First-principles data

| formula | symmetry | case | theory | remark | result |
|---|---|---|---|---|---|
| Sn2GaCuO6 | R3, No. 146 | - | PBEsol | doubtful: the average over energy may be far from the value at the Fermi level itself, and can even change the other way | density of states within about 0.2 eV of the Fermi energy 0.730 states/eV per atom |
| AuTa | Cmme, No. 67 | at a pressure of 10 GPa | LDA | - | V/N 16 A^3/atom |
| MgBa2B2S6 | C2/m, No. 12 | - | PBEsol | doubtful | direction-averaged hole mass m_h (harmonic mean) 0.680 mₑ |
| Sr2SeS | P4/mmm | - | OFR2 | - | V/N 28 A^3/atom |
| ZnPt2Rh | Cmmm, No. 65 | - | r2SCAN+SOC | - | V/N 14 A^3/atom |
| In3Li | I4/mmm, No. 139 | - | HSE06 | - | frequency of the lowest Γ-point optical mode (negative values denote imaginary frequencies) 60.09 cm^-1 |
| InGaN2 | R3m | - | PBEsol | - | frequency of the lowest Γ-point optical mode (negative values denote imaginary frequencies) 62.68 cm^-1 |
| Ti3N2 | R-3m, No. 166 | at the lattice parameters of Hf3N2 | PBEsol | - | calculated energy gap 0.0 eV |
| Y4TeSe3At4 | Cm, No. 8 | - | HSE06+D3(BJ) | - | direction-averaged hole mass m_h (harmonic mean) 0.413 mₑ |
| Pt3NiSc4Sb4 | P-43m, No. 215 | - | PET-OMAD-S (machine-learned potential) | - | transverse sound velocity v_t of the polycrystalline aggregate 2.514 km s⁻¹; Debye characteristic temperature from elastic data 305.8 K |
| AlK2F6 | P-3m1, No. 164 | - | SevenNet-l3i5 (machine-learned potential) | - | frequency of the lowest Γ-point optical mode (negative values denote imaginary frequencies) 62.68 cm^-1 |
| Sn2P2Te5 | P-3m1 | on the lattice of Ge2P2Te5 | HSE06 | - | calculated energy gap 0.0 eV |
| HfY2MgO6 | R-3, No. 148 | at the lattice parameters of MgLa2HfO6 | HSEsol | without LO-TO splitting | highest optical phonon frequency at Γ 676 cm^-1 |
| BeZn3Se4 | P-43m | - | r2SCAN+D4 | - | static k value 9 |
| ThOHI | R-3m, No. 166 | - | HSE06+D3(BJ) | - | calculated energy gap 3.8 eV |
| marcasite FeTe2 | - | at a pressure of 3 GPa | PET-OMAD-S (machine-learned potential) | - | B_0 117 GPa |